Calculated properties

crystal, functional, ideal work of separation [J/m2], shortest nearest-neighbor distance across the interface [Å], contact potential difference Φ(PtSb) − Φ(In) [eV]
PtSb(10-10)/indium(101) junction, r2SCAN+rVV10, 1.22, 2.69, 0.73